Relaxed structures from a DFT study of these cases:
- an S vacancy with added N near the interface of amorphous HfO2 on monolayer MoS2
- an S vacancy near the interface of amorphous HfO2 on monolayer MoS2

They can include metastable forms and reference structures, such as a clean host or a free molecule. Learned potentials proposed many of the starting structures, and made any amorphous part.

A periodic cell (H8Hf46Mo16NO96S31, net moment 1 μB), relaxed in r2SCAN+rVV10:
198
Lattice="12.6898 0 0 0 10.9897 0 0 0 19.6023" pbc="T T T"
S 4.463 1.383 1.343
S 1.313 1.38 1.535
S 7.646 1.382 1.498
S 6.056 4.124 1.506
S 9.26 4.121 1.523
S 12.426 4.122 1.533
S 1.325 6.87 1.532
S 4.459 6.879 1.549
S 7.644 6.877 1.507
S 10.841 6.867 1.501
S 2.909 9.633 1.521
S 6.058 9.632 1.535
S 12.442 9.636 1.507
S 9.249 9.652 1.527
S 10.842 1.393 1.556
S 2.886 4.121 1.551
Mo 5.991 0.514 3.033
Mo 4.484 3.127 3.042
Mo 10.851 8.706 3.047
Mo 2.968 0.508 3.052
Mo 9.224 0.48 3.076
Mo 12.428 0.457 3.093
Mo 1.312 3.204 3.109
Mo 7.65 3.215 3.055
Mo 10.836 3.227 3.104
Mo 2.902 5.948 3.104
Mo 6.065 5.955 3.069
Mo 9.236 5.966 3.058
Mo 12.425 5.961 3.08
Mo 1.33 8.708 3.074
Mo 4.484 8.711 3.091
Mo 7.643 8.711 3.063
N 4.48 1.382 4.022
S 1.346 1.36 4.635
S 7.594 1.394 4.617
S 10.806 1.379 4.648
S 6.053 4.094 4.609
S 9.224 4.145 4.631
S 1.323 6.877 4.649
S 4.5 6.87 4.646
S 7.65 6.882 4.618
S 10.815 6.879 4.605
S 9.245 9.603 4.582
S 12.434 9.599 4.614
S 2.92 9.659 4.633
S 6.055 9.67 4.631
S 2.939 4.08 4.651
S 12.421 4.148 4.656
H 9.004 10.121 6.678
H 11.233 7.441 7.001
H 9.018 3.41 7.145
O 2.485 2.041 7.209
O 12.061 2.579 7.321
O 11.895 10.669 7.26
H 6.29 5.433 7.418
O 12.123 7.519 7.365
O 9.145 10.798 7.35
Hf 10.721 1.201 7.541
O 6.703 6.306 7.539
O 1.586 4.768 7.595
O 3.635 6.628 7.612
O 5.325 3.885 7.777
O 4.303 9.797 7.807
O 8.945 2.814 7.912
O 1.899 9.782 7.951
O 5.165 1.094 8.242
Hf 3.095 0.52 8.3
Hf 1.038 2.856 8.326
Hf 3.59 4.734 8.255
O 11.012 4.989 8.334
Hf 12.653 9.294 8.4
O 7.561 8.979 8.466
Hf 6.585 2.593 8.643
Hf 0.097 5.823 8.555
Hf 3.25 8.225 8.625
Hf 5.975 10.214 8.834
O 1.292 7.514 9.048
O 7.495 0.679 9.239
O 1.033 1.114 9.284
Hf 7.199 7.045 9.25
O 10.468 0.717 9.438
O 9.11 6.435 9.414
O 10.701 8.85 9.402
Hf 9.095 10.063 9.399
O 7.47 4.409 9.547
O 2.975 3.202 9.564
Hf 9.603 4.402 9.601
O 5.292 8.088 9.564
O 0.588 4.262 9.892
O 3.697 5.561 10.139
O 3.163 0.181 10.305
O 12.188 6.549 10.434
O 0.439 9.706 10.351
O 5.944 2.543 10.508
O 11.122 3.194 10.569
O 3.053 8.294 10.757
O 8.438 8.542 10.841
O 5.786 10.577 10.768
Hf 10.211 7.356 10.932
O 8.557 2.658 11.001
O 6.498 6.231 11.085
Hf 1.162 0.524 11.179
Hf 0.876 7.935 11.168
Hf 10.31 1.572 11.314
Hf 4.615 6.971 11.292
O 8.874 10.936 11.307
Hf 7.1 1.069 11.415
Hf 2.933 4.003 11.424
O 10.255 5.341 11.372
Hf 6.843 4.168 11.543
Hf 12.199 4.678 11.624
Hf 4.034 10.193 11.844
O 1.511 5.446 11.95
O 1.788 2.308 12.077
O 11.641 8.268 12.12
O 12.048 0.764 12.194
O 4.879 4.269 12.262
O 5.239 8.608 12.474
O 2.072 10.252 12.481
Hf 8.266 9.307 12.753
O 4.541 0.629 13.039
O 6.859 2.444 13.028
O 8.198 4.69 13.021
O 9.286 7.402 12.981
O 1.512 7.895 13.027
O 3.762 6.562 13.137
O 7.138 10.888 13.173
O 9.814 1.702 13.295
O 12.314 3.587 13.358
O 9.961 9.841 13.516
O 12.203 6.16 13.639
O 2.787 4.035 13.666
Hf 1.795 6.082 13.98
Hf 11.189 0.365 14.133
Hf 1.333 2.603 14.129
Hf 11.069 7.949 14.052
O 6.032 5.967 14.184
Hf 8.546 3.03 14.27
Hf 5.04 7.765 14.325
Hf 5.905 0.9 14.438
Hf 4.647 4.482 14.429
Hf 8.067 6.297 14.382
O 7.2 8.33 14.385
Hf 1.613 9.463 14.374
O 12.264 9.596 14.548
O 1.72 0.55 14.658
O 3.568 9.111 14.828
O 4.798 2.52 15.12
O 10.009 6.181 15.124
Hf 11.579 4.79 15.161
O 12.457 1.77 15.34
O 0.948 4.573 15.312
O 1.382 7.543 15.372
O 7.537 1.801 15.524
O 10.197 3.282 15.454
O 7.825 4.541 15.502
O 3.444 5.831 15.469
O 5.722 10.31 15.654
O 10.194 0.548 15.808
O 9.932 8.726 15.871
O 2.277 2.606 16.097
O 12.001 6.569 16.393
O 5.26 7.811 16.354
O 7.865 6.944 16.466
O 5.302 4.518 16.593
Hf 7.1 8.909 16.575
O 1.654 9.687 16.636
Hf 1.292 0.731 16.706
Hf 3.911 9.526 16.837
Hf 11.238 2.103 17.03
Hf 4.246 2.474 17.084
Hf 10.183 7.124 17.098
O 11.846 4.104 17.151
Hf 0.837 7.743 17.236
O 8.092 10.543 17.16
O 3.356 0.542 17.285
Hf 1.239 3.999 17.281
Hf 7.212 5.084 17.318
Hf 10.273 10.197 17.349
O 12.087 0.135 17.403
Hf 3.819 6.003 17.436
Hf 7.764 1.569 17.491
O 1.637 5.939 17.841
O 3.081 7.929 17.794
O 5.817 1.579 17.893
O 11.618 8.476 17.926
O 0.559 2.228 18.003
O 3.264 4.013 18.042
O 7.836 3.451 18.139
O 5.669 9.451 18.13
O 9.762 1.292 18.19
O 9.184 5.671 18.219
O 8.963 8.519 18.244
O 5.688 6.121 18.505
H 5.864 10.321 18.511
H 9.56 4.88 18.624
H 5.851 6.946 18.979
H 8.839 8.347 19.183

A periodic cell (H8Hf46Mo16NO96S31, charge +1), relaxed in r2SCAN+rVV10:
198
Lattice="12.6898 0 0 0 10.9897 0 0 0 19.6023" pbc="T T T"
S 4.464 1.352 1.348
S 7.649 1.359 1.516
S 6.061 4.099 1.524
S 9.262 4.101 1.531
S 12.427 4.101 1.546
S 10.844 6.847 1.514
S 7.648 6.851 1.526
S 2.912 9.597 1.55
S 9.25 9.625 1.545
S 12.447 9.609 1.526
S 1.314 1.356 1.556
S 10.842 1.37 1.568
S 2.886 4.092 1.574
S 1.327 6.839 1.557
S 4.461 6.84 1.573
S 6.056 9.597 1.558
Mo 12.429 0.437 3.107
Mo 2.968 0.479 3.077
Mo 5.994 0.483 3.051
Mo 9.228 0.459 3.087
Mo 4.487 3.099 3.062
Mo 1.307 3.18 3.129
Mo 7.657 3.193 3.068
Mo 10.836 3.205 3.112
Mo 2.901 5.913 3.128
Mo 6.072 5.924 3.088
Mo 9.241 5.942 3.071
Mo 12.42 5.935 3.097
Mo 1.332 8.676 3.096
Mo 4.486 8.67 3.116
Mo 7.643 8.684 3.082
Mo 10.852 8.683 3.065
N 4.481 1.353 3.999
S 1.341 1.337 4.648
S 7.605 1.371 4.625
S 6.064 4.068 4.62
S 9.232 4.124 4.644
S 7.659 6.854 4.633
S 10.815 6.856 4.622
S 2.92 9.62 4.648
S 6.059 9.636 4.646
S 9.249 9.584 4.598
S 12.433 9.579 4.631
S 10.808 1.362 4.654
S 2.933 4.049 4.666
S 12.413 4.124 4.671
S 1.317 6.844 4.666
S 4.505 6.829 4.67
H 9.037 10.118 6.704
H 11.177 7.443 7.097
O 2.474 2.035 7.19
H 9.043 3.421 7.165
O 11.885 10.666 7.25
O 12.068 2.578 7.298
H 6.297 5.442 7.436
O 12.099 7.523 7.369
O 9.142 10.821 7.355
O 6.714 6.318 7.532
Hf 10.726 1.206 7.574
O 1.589 4.776 7.586
O 3.631 6.642 7.601
O 5.326 3.898 7.773
O 4.303 9.807 7.805
O 8.959 2.812 7.919
O 1.897 9.791 7.944
O 5.164 1.104 8.242
Hf 3.093 0.528 8.304
Hf 1.037 2.864 8.323
Hf 3.593 4.749 8.262
O 11.011 4.993 8.334
Hf 12.651 9.299 8.406
O 7.563 8.991 8.469
Hf 0.097 5.829 8.562
Hf 3.249 8.235 8.628
Hf 6.583 2.601 8.655
Hf 5.974 10.224 8.841
O 1.289 7.527 9.041
O 7.495 0.691 9.245
O 1.028 1.124 9.282
Hf 7.201 7.056 9.255
O 9.111 6.443 9.42
O 10.698 8.856 9.402
Hf 9.094 10.071 9.414
O 10.484 0.713 9.461
O 7.472 4.415 9.548
O 2.973 3.207 9.553
Hf 9.604 4.411 9.612
O 5.291 8.097 9.563
O 0.588 4.269 9.887
O 3.698 5.568 10.139
O 3.159 0.186 10.307
O 12.19 6.556 10.438
O 0.438 9.714 10.353
O 5.94 2.554 10.516
O 11.125 3.199 10.573
O 3.051 8.299 10.757
O 8.438 8.552 10.846
O 5.785 10.589 10.773
Hf 10.212 7.363 10.941
O 8.557 2.668 11.011
O 6.498 6.24 11.085
Hf 1.158 0.533 11.182
Hf 0.877 7.944 11.172
Hf 10.31 1.583 11.332
Hf 4.614 6.98 11.298
O 8.874 10.947 11.317
Hf 7.098 1.08 11.426
Hf 2.935 4.005 11.426
O 10.258 5.348 11.379
Hf 6.844 4.179 11.549
Hf 12.203 4.683 11.63
Hf 4.032 10.204 11.851
O 1.516 5.449 11.95
O 1.787 2.317 12.078
O 11.642 8.278 12.125
O 12.049 0.773 12.208
O 4.878 4.283 12.265
O 5.236 8.617 12.478
O 2.069 10.263 12.484
Hf 8.268 9.318 12.762
O 4.54 0.643 13.043
O 6.858 2.456 13.036
O 8.197 4.701 13.03
O 9.287 7.412 12.987
O 1.511 7.903 13.03
O 3.763 6.571 13.146
O 7.137 10.898 13.18
O 9.814 1.711 13.31
O 12.315 3.592 13.364
O 9.963 9.851 13.528
O 12.204 6.166 13.64
O 2.789 4.04 13.668
Hf 1.797 6.089 13.982
Hf 11.191 0.373 14.147
Hf 1.335 2.611 14.134
Hf 11.073 7.957 14.058
O 6.032 5.977 14.196
Hf 8.546 3.042 14.279
Hf 5.041 7.776 14.331
Hf 5.903 0.912 14.443
Hf 4.648 4.49 14.432
Hf 8.067 6.308 14.391
O 7.201 8.342 14.393
Hf 1.616 9.473 14.378
O 12.265 9.603 14.562
O 1.722 0.56 14.667
O 3.572 9.126 14.834
O 4.802 2.532 15.132
O 10.009 6.191 15.131
Hf 11.58 4.799 15.164
O 0.949 4.581 15.316
O 12.461 1.78 15.355
O 1.394 7.551 15.375
O 7.536 1.812 15.531
O 10.197 3.292 15.467
O 7.828 4.553 15.516
O 3.443 5.832 15.477
O 5.726 10.327 15.669
O 10.195 0.561 15.826
O 9.928 8.74 15.887
O 2.282 2.617 16.107
O 12.003 6.588 16.387
O 5.262 7.824 16.363
O 7.865 6.957 16.478
O 5.303 4.528 16.613
Hf 7.104 8.926 16.576
O 1.658 9.697 16.644
Hf 1.295 0.741 16.716
Hf 3.912 9.536 16.843
Hf 11.241 2.117 17.041
Hf 4.249 2.486 17.095
Hf 10.183 7.132 17.102
O 11.848 4.119 17.16
Hf 0.839 7.754 17.236
O 8.095 10.556 17.187
O 3.359 0.553 17.301
Hf 1.241 4.01 17.285
Hf 7.208 5.099 17.326
O 12.089 0.147 17.423
Hf 3.82 6.012 17.441
Hf 10.277 10.205 17.36
Hf 7.767 1.586 17.495
O 3.087 7.94 17.811
O 5.822 1.59 17.915
O 1.637 5.95 17.853
O 11.622 8.481 17.942
O 0.564 2.242 18.019
O 3.265 4.023 18.062
O 5.674 9.463 18.145
O 9.763 1.314 18.212
O 7.828 3.468 18.162
O 9.189 5.685 18.239
O 8.97 8.525 18.261
O 5.688 6.155 18.526
H 5.873 10.347 18.494
H 9.569 4.872 18.592
H 5.847 7.035 18.893
H 8.844 8.323 19.193

A periodic cell (H8Hf46Mo16NO96S31, charge +2, net moment 1 μB), relaxed in r2SCAN+rVV10:
198
Lattice="12.6898 0 0 0 10.9897 0 0 0 19.6023" pbc="T T T"
S 4.422 1.42 1.335
S 1.266 1.422 1.544
S 7.61 1.427 1.517
S 6.023 4.162 1.518
S 9.217 4.165 1.536
S 12.375 4.166 1.542
S 1.278 6.906 1.542
S 7.607 6.915 1.518
S 10.795 6.912 1.509
S 2.865 9.663 1.531
S 6.013 9.668 1.545
S 9.203 9.699 1.536
S 12.397 9.679 1.516
S 10.796 1.44 1.572
S 2.84 4.158 1.559
S 4.42 6.905 1.554
Mo 5.95 0.55 3.043
Mo 4.442 3.165 3.05
Mo 2.922 0.545 3.06
Mo 9.184 0.526 3.09
Mo 12.384 0.504 3.101
Mo 1.262 3.247 3.115
Mo 7.613 3.259 3.071
Mo 10.79 3.273 3.116
Mo 2.855 5.98 3.109
Mo 6.028 5.99 3.077
Mo 9.196 6.008 3.07
Mo 12.375 6.003 3.089
Mo 1.286 8.743 3.08
Mo 4.441 8.736 3.097
Mo 7.597 8.751 3.069
Mo 10.804 8.751 3.055
N 4.435 1.42 3.983
S 1.3 1.404 4.635
S 7.557 1.435 4.625
S 2.888 4.118 4.649
S 6.014 4.138 4.612
S 9.185 4.192 4.648
S 7.609 6.923 4.624
S 10.771 6.925 4.616
S 9.199 9.646 4.588
S 12.388 9.642 4.619
S 2.876 9.687 4.629
S 6.011 9.699 4.631
S 10.771 1.429 4.663
S 12.374 4.193 4.666
S 1.276 6.913 4.65
S 4.457 6.898 4.651
H 9.027 10.169 6.673
H 11.188 7.46 7.05
O 2.476 2.028 7.202
H 8.989 3.451 7.221
O 11.96 10.773 7.272
H 6.325 5.421 7.443
O 12.095 7.525 7.375
O 9.184 10.826 7.362
O 11.954 2.779 7.486
Hf 10.725 1.247 7.59
O 1.626 4.791 7.599
O 6.755 6.288 7.557
O 3.672 6.617 7.625
O 5.348 3.876 7.797
O 4.327 9.794 7.79
O 1.915 9.773 7.938
O 8.913 2.825 7.962
O 5.179 1.086 8.246
Hf 3.108 0.509 8.294
Hf 3.631 4.736 8.293
O 10.917 4.998 8.275
Hf 1.065 2.866 8.36
Hf 12.658 9.328 8.385
Hf 0.175 5.862 8.545
O 7.595 8.961 8.461
Hf 3.284 8.229 8.61
Hf 6.586 2.566 8.668
Hf 6 10.191 8.83
O 1.315 7.497 9.019
O 7.508 0.662 9.246
O 1.021 1.116 9.284
Hf 7.249 7.018 9.274
O 9.216 6.374 9.351
O 10.728 8.856 9.389
Hf 9.112 10.051 9.399
O 10.482 0.71 9.457
O 5.337 8.075 9.544
O 2.919 3.218 9.578
O 7.463 4.441 9.61
Hf 9.531 4.319 9.733
O 0.499 4.292 9.828
O 3.777 5.513 10.178
O 3.172 0.182 10.298
O 0.457 9.705 10.327
O 12.207 6.551 10.417
O 5.954 2.529 10.531
O 11.122 3.173 10.601
O 3.071 8.285 10.721
O 8.471 8.493 10.822
O 5.8 10.558 10.762
Hf 10.255 7.35 10.94
O 8.584 2.659 10.983
O 6.525 6.243 11.124
Hf 1.179 0.522 11.183
Hf 0.89 7.947 11.163
Hf 10.339 1.534 11.35
Hf 4.641 6.995 11.29
O 8.886 10.909 11.311
Hf 7.108 1.042 11.429
O 10.266 5.336 11.397
Hf 2.996 3.971 11.483
Hf 6.83 4.156 11.604
Hf 12.214 4.67 11.65
O 1.538 5.375 11.935
Hf 4.051 10.208 11.855
O 1.814 2.291 12.084
O 11.663 8.262 12.119
O 12.069 0.736 12.208
O 4.91 4.21 12.327
O 5.234 8.614 12.486
O 2.081 10.225 12.467
Hf 8.286 9.276 12.757
O 4.574 0.653 13.024
O 6.901 2.415 13.036
O 8.221 4.665 13.037
O 9.311 7.382 12.984
O 1.53 7.864 13.009
O 3.779 6.537 13.116
O 7.15 10.855 13.175
O 9.823 1.673 13.309
O 12.327 3.552 13.358
O 9.975 9.816 13.528
O 12.213 6.123 13.601
O 2.812 4.008 13.692
Hf 1.822 6.058 13.976
Hf 1.349 2.577 14.145
Hf 11.086 7.921 14.072
Hf 11.205 0.336 14.161
O 6.045 5.939 14.198
Hf 8.566 3.01 14.301
Hf 5.048 7.737 14.33
Hf 8.079 6.28 14.395
O 7.212 8.306 14.381
Hf 1.633 9.44 14.371
Hf 5.93 0.881 14.452
Hf 4.671 4.453 14.482
O 12.282 9.568 14.556
O 1.734 0.527 14.659
O 3.59 9.104 14.825
O 10.019 6.151 15.125
O 4.822 2.487 15.157
Hf 11.596 4.769 15.155
O 0.964 4.556 15.311
O 12.472 1.748 15.356
O 1.419 7.521 15.356
O 7.553 1.776 15.542
O 10.218 3.259 15.468
O 7.832 4.522 15.52
O 3.467 5.828 15.471
O 5.742 10.3 15.669
O 10.207 0.529 15.829
O 9.949 8.706 15.883
O 2.29 2.583 16.11
O 12.016 6.587 16.332
O 5.275 7.797 16.355
O 7.882 6.93 16.476
O 5.311 4.502 16.619
Hf 7.116 8.896 16.576
O 1.67 9.664 16.629
Hf 1.303 0.708 16.715
Hf 3.926 9.505 16.84
Hf 11.254 2.09 17.047
Hf 4.257 2.439 17.116
Hf 10.202 7.099 17.1
O 11.859 4.104 17.154
Hf 0.854 7.729 17.223
O 8.111 10.521 17.189
O 3.364 0.518 17.308
Hf 1.251 3.982 17.285
Hf 7.223 5.073 17.336
O 12.102 0.113 17.42
Hf 3.828 5.986 17.448
Hf 10.29 10.172 17.367
Hf 7.778 1.551 17.511
O 1.642 5.925 17.841
O 3.097 7.912 17.805
O 5.833 1.552 17.93
O 11.645 8.438 17.939
O 0.564 2.215 18.014
O 3.271 3.994 18.06
O 5.689 9.424 18.142
O 9.778 1.28 18.214
O 7.839 3.437 18.162
O 9.201 5.654 18.234
O 9.001 8.495 18.266
O 5.695 6.13 18.525
H 5.885 10.303 18.504
H 9.581 4.846 18.598
H 5.855 7.003 18.907
H 8.88 8.277 19.194

A periodic cell (H8Hf46Mo16NO96S31, charge +3), relaxed in r2SCAN+rVV10:
198
Lattice="12.6898 0 0 0 10.9897 0 0 0 19.6023" pbc="T T T"
S 4.469 1.385 1.351
S 7.652 1.39 1.517
S 6.062 4.132 1.531
S 9.262 4.128 1.539
S 7.65 6.879 1.53
S 10.85 6.877 1.523
S 12.457 9.641 1.535
S 9.255 9.655 1.546
S 1.322 1.391 1.563
S 10.847 1.399 1.571
S 2.89 4.127 1.58
S 12.434 4.13 1.551
S 1.334 6.872 1.561
S 4.465 6.872 1.574
S 2.917 9.63 1.555
S 6.058 9.626 1.554
Mo 6.004 0.509 3.049
Mo 2.974 0.51 3.084
Mo 9.23 0.488 3.084
Mo 12.432 0.47 3.116
Mo 4.492 3.132 3.072
Mo 1.312 3.211 3.135
Mo 7.658 3.222 3.071
Mo 10.841 3.234 3.113
Mo 2.905 5.95 3.133
Mo 6.078 5.958 3.093
Mo 9.244 5.968 3.073
Mo 12.425 5.965 3.101
Mo 1.339 8.703 3.105
Mo 4.492 8.702 3.116
Mo 7.647 8.716 3.079
Mo 10.863 8.714 3.07
N 4.492 1.391 3.992
S 7.606 1.399 4.624
S 6.068 4.103 4.623
S 9.234 4.15 4.644
S 7.662 6.887 4.632
S 10.82 6.883 4.618
S 9.248 9.617 4.593
S 12.438 9.612 4.63
S 2.93 9.653 4.649
S 6.063 9.668 4.645
S 1.349 1.373 4.652
S 10.805 1.391 4.653
S 2.935 4.089 4.671
S 12.414 4.151 4.673
S 1.321 6.873 4.671
S 4.507 6.866 4.675
H 9.017 10.118 6.71
H 11.142 7.455 7.117
O 2.471 2.043 7.169
H 9.04 3.429 7.181
O 11.873 10.681 7.225
O 12.037 2.6 7.284
H 6.288 5.431 7.445
O 12.074 7.53 7.356
O 9.132 10.824 7.356
O 6.712 6.306 7.531
Hf 10.703 1.212 7.578
O 1.584 4.791 7.587
O 3.629 6.644 7.607
O 5.316 3.898 7.785
O 4.298 9.818 7.794
O 8.956 2.812 7.928
O 1.889 9.805 7.929
O 5.157 1.108 8.244
Hf 3.089 0.533 8.299
Hf 1.02 2.867 8.294
Hf 3.59 4.757 8.273
O 11.008 4.994 8.344
Hf 12.64 9.317 8.389
O 7.564 8.985 8.466
Hf 0.106 5.86 8.551
Hf 3.244 8.251 8.612
Hf 6.575 2.593 8.657
Hf 5.972 10.22 8.834
O 1.276 7.545 9.023
O 7.492 0.684 9.248
O 1.015 1.134 9.264
Hf 7.205 7.053 9.254
O 9.126 6.425 9.398
O 10.699 8.848 9.393
Hf 9.092 10.063 9.414
O 10.486 0.704 9.462
O 5.294 8.1 9.547
O 2.919 3.215 9.554
O 7.473 4.411 9.558
Hf 9.584 4.386 9.642
O 0.529 4.258 9.849
O 3.723 5.537 10.158
O 3.148 0.195 10.303
O 0.422 9.732 10.334
O 12.206 6.554 10.443
O 5.939 2.548 10.52
O 11.124 3.188 10.583
O 3.044 8.303 10.732
O 8.442 8.532 10.84
O 5.772 10.585 10.766
Hf 10.221 7.359 10.938
O 8.565 2.668 11.009
O 6.493 6.235 11.083
Hf 1.157 0.541 11.168
Hf 0.871 7.973 11.161
Hf 10.31 1.567 11.339
Hf 4.614 6.999 11.28
O 8.872 10.934 11.318
Hf 7.094 1.064 11.423
O 10.258 5.347 11.38
Hf 2.977 3.98 11.46
Hf 6.842 4.171 11.563
Hf 12.201 4.678 11.64
O 1.524 5.385 11.937
Hf 4.029 10.211 11.854
O 1.792 2.309 12.081
O 11.641 8.279 12.124
O 12.051 0.762 12.214
O 4.899 4.234 12.3
O 5.219 8.616 12.481
O 2.051 10.245 12.469
Hf 8.266 9.3 12.762
O 6.872 2.432 13.04
O 8.204 4.684 13.033
O 9.291 7.398 12.987
O 1.52 7.877 13.013
O 4.53 0.644 13.05
O 3.767 6.545 13.118
O 7.124 10.873 13.171
O 9.817 1.689 13.318
O 12.308 3.581 13.37
O 9.959 9.836 13.54
O 12.21 6.149 13.626
O 2.799 4.023 13.683
Hf 1.81 6.07 13.972
Hf 11.204 0.346 14.136
Hf 1.333 2.605 14.13
Hf 11.071 7.94 14.059
O 6.038 5.954 14.2
Hf 8.544 3.02 14.278
Hf 5.032 7.746 14.325
Hf 5.907 0.894 14.445
Hf 4.661 4.466 14.45
Hf 8.069 6.291 14.389
O 7.197 8.322 14.388
Hf 1.619 9.447 14.367
O 12.269 9.579 14.561
O 1.703 0.547 14.656
O 3.575 9.116 14.829
O 4.811 2.51 15.148
O 10.011 6.173 15.13
Hf 11.588 4.79 15.16
O 12.457 1.763 15.345
O 0.955 4.572 15.318
O 1.4 7.533 15.365
O 7.547 1.786 15.541
O 10.207 3.272 15.471
O 7.838 4.53 15.523
O 3.461 5.839 15.466
O 5.733 10.318 15.68
O 10.217 0.542 15.842
O 9.916 8.726 15.896
O 2.279 2.598 16.11
O 12.001 6.588 16.379
O 5.265 7.81 16.357
O 7.869 6.937 16.478
O 5.304 4.512 16.62
Hf 7.105 8.906 16.568
O 1.659 9.683 16.634
Hf 1.316 0.725 16.709
Hf 3.922 9.518 16.841
Hf 11.24 2.108 17.044
Hf 4.252 2.47 17.105
Hf 10.175 7.106 17.101
O 11.851 4.109 17.161
Hf 0.848 7.742 17.227
O 8.103 10.536 17.2
O 3.362 0.536 17.3
Hf 1.243 3.996 17.288
Hf 7.206 5.086 17.332
O 12.083 0.13 17.393
Hf 3.822 6.001 17.439
Hf 10.255 10.17 17.374
Hf 7.762 1.567 17.507
O 1.637 5.937 17.841
O 3.085 7.926 17.806
O 5.822 1.575 17.936
O 11.62 8.473 17.94
O 0.552 2.211 18.013
O 3.261 4.01 18.062
O 5.681 9.433 18.148
O 9.769 1.304 18.221
O 7.824 3.451 18.173
O 9.187 5.666 18.251
O 8.973 8.498 18.274
O 5.687 6.15 18.528
H 5.882 10.312 18.505
H 9.569 4.849 18.594
H 5.843 7.04 18.872
H 8.842 8.264 19.198
